Crystal; Space group; Theory; Formation energy [eV per atom]
TlMnBr2F; P4/mmm, tetragonal; r2SCAN+U+rVV10; -1.62
intermetallic Ca2Ag5Zn; Cmcm, orthorhombic; DFT (r2SCAN); -0.18
thallium holmium thulium selenide Tl3Ho2TmSe6; C2/m, monoclinic; r2SCAN+rVV10; -1.60
intermetallic YTi2Fe9; R-3m, rhombohedral; DFT (r2SCAN); -0.11
Cr3Sb(PO4)4; Pm, monoclinic; r2SCAN+U; -2.29
K2Gd4Cu4S9; C2/m; DFT (r2SCAN); -1.63
C30H44N2O4; P-1, triclinic; r2SCAN+rVV10; -0.19
NaCrZr2F11; C2/m; r2SCAN+U; -3.66
intermetallic V5Cr4Pd; P4/mmm, tetragonal; DFT (r2SCAN); -0.02
Sr2PdPt3In4; P-4m2; DFT (r2SCAN); -0.79
ScNi2Al5; Immm; DFT (r2SCAN); -0.51
intermetallic CaPt2Ga2; I4/mmm, tetragonal; DFT (r2SCAN); -0.89
ordered CdSiAs1.5P0.5; C2, monoclinic; DFT (r2SCAN); -0.22
ZrTiCr4; F-43m; DFT (r2SCAN); 0.14
intermetallic WMn4Ru; F-43m, cubic; DFT (r2SCAN); 0.14
Ca2Ni3Sn2; Pmma; DFT (r2SCAN); -0.40
intermetallic LaPdPtAl2; P4/nmm, tetragonal; DFT (r2SCAN); -1.07
intermetallic La2Ni4In5; Fmmm, orthorhombic; DFT (r2SCAN); -0.31
potassium gold bismuth antimonide K4Au2BiSb; Amm2, orthorhombic; r2SCAN+rVV10; -0.54
CsHI3; P-1, triclinic; r2SCAN+rVV10; -0.73
strontium indium oxide Sr3InO; Pm-3m, cubic; r2SCAN+rVV10; -1.50
lanthanum palladium platinum arsenide La2PdPt4As3; P-4m2, tetragonal; DFT (r2SCAN); -0.94
tantalum niobium telluride Ta5NbTe12; C2/m, monoclinic; r2SCAN+rVV10; -0.41
BaMg3In2; C2/m; DFT (r2SCAN); -0.34